Calculated properties

We ran r²SCAN on near-interface Sn_Ga plus H in an a-HfO<sub>2</sub>/a-InGa<sub>3</sub>Zn<sub>2</sub>O<sub>8</sub> stack (1.4 Å into the a-InGa<sub>3</sub>Zn<sub>2</sub>O<sub>8</sub> from interface 1) (remark: one site in one model; one charge is only metastable; the passivant doesn't stay bonded at the defect; includes a wider rearrangement of the stack; the same calculation in HSE06 missed its lab check) and found that its transition level above valence band of amorphous InGa3Zn2O8 (+2/0) is 2.96 eV. We ran r²SCAN on oxygen-vacancy–hydrogen complex near the interface of an amorphous Al<sub>2</sub>O<sub>3</sub> film on amorphous InGa<sub>3</sub>Zn<sub>2</sub>O<sub>8</sub> (4.9 Å into the a-InGa<sub>3</sub>Zn<sub>2</sub>O<sub>8</sub> from interface 1) (remark: one site in one model; a metastable level in HSE06; the glass itself may hold the carrier; the passivant doesn't stay bonded at the defect; the same calculation in HSE06 missed its lab check) and found that its transition level above valence band of amorphous InGa3Zn2O8 (+2/+1) is 1.44 eV.